Calculated properties

Q: What does PBEsol give for Mg3Gd (space group Fm-3m) (remark: not the ground state)?
A: The DOS near EF (about ±0.4 eV) is 1.390 states/eV per atom, the spin polarisation of the electronic states near the Fermi level is -64.45 % and the largest atomic spin magnetic moment is 7.073 μ_B.

Q: What does r2SCAN give for substitutional hafnium on the titanium site in Ti2MoCo (space group Fm-3m) (1 out of 16)?
A: The DOS near EF (about ±0.4 eV) is 0.887 states/eV per atom.

Q: What does BEEF-vdW give for a neutral Y-on-Zn antisite (site 4 of 4) in YSc3Zn8 (space group P3m1) (36-atom cell)?
A: The DOS near EF (about ±0.4 eV) is 0.837 states/eV per atom.

Q: What does mBEEF give for a neutral magnesium vacancy defect in Mg2LaSi2 (space group I4/mmm) (25-atom supercell)?
A: The DOS near EF (about ±0.4 eV) is 0.449 states/eV per atom.

Task: estimate the HSE12s result for Nb3Si2 (space group P4/mbm) (remark: doubtful: the average over energy may be far from the value at the Fermi level itself, and can even change the other way).
Answer: DOS near EF (about ±0.4 eV) 0.443 states/eV per atom

Task: estimate the r2SCAN-L result for ordered Sr0.7Ca0.3 (space group C2/m).
Answer: DOS near EF (about ±0.4 eV) 1.249 states/eV per atom

Task: estimate the HSE06 result for substitutional ruthenium on the rhodium site in V7Rh (space group Im-3m) (1 out of 4).
Answer: DOS near EF (about ±0.4 eV) 0.943 states/eV per atom

Task: estimate the r2SCAN result for Sn substituting for Co (12-fold site) in Co2Al5 (space group P63/mmc) (1 in 8).
Answer: DOS near EF (about ±0.4 eV) 0.353 states/eV per atom